First-principles data

HISS run on α-Al2O3 (R-3c), Ir interstitial, N↑ − N↓ equivalent to 1 μB at q = +2 and 0 μB at q = +1 (remark: such values missed their lab check) finished: classical (Franck-Condon) emission energy for radiative electron capture at charge +2 = 2.08 eV, vertical defect-to-conduction-band transition energy, initial charge +1 = 6.18 eV, vertical emission energy for radiative hole capture at charge state +1 = 3.27 eV, vertical optical ionization energy, hole to the valence band, initial charge state +2 = 7.37 eV
ωB97M-V/SMD//B3LYP-D4 run on first transition state in the aqueous cleavage of the Si-Si bond of SiH2(OH)-Si(GeH3)3 (a cluster model of SiGe) by F⁻, 3 further explicit waters, etchant at 1 mol/L, associative path; at this point: Si-F forms finished: Si–Si(leaving group) Wiberg bond index = 0.91, intrinsic atomic orbital partial charge on the central silicon atom = 0.94 e, partial charge on the leaving silicon from intrinsic atomic orbital analysis = -0.08 e, Wiberg bond index (WBI) for the incipient Si–F bond = 0.17
RPBE//rev-vdW-DF2 run on Cu(CH3C(O)CHC(CH2)O)(acac)* → Cu(acac)* + CH3C(O)CHC(CH2)O* on the Cu(111) surface, acac: acetylacetonate finished: activation energy (Ea) relative to the adsorbed reactant state = 0.51 eV
HSE06 run on antiperovskite InSc3C (Pm-3m), r2SCAN lattice parameters and atomic positions (remark: its Fermi surface is small, so slight doping could change this greatly) finished: G/A (ballistic) across (001) = 0.0361 ×10¹⁵ S/m², G/A (ballistic) across (110) = 0.0328 ×10¹⁵ S/m², G/A (ballistic) across (111) = 0.0335 ×10¹⁵ S/m²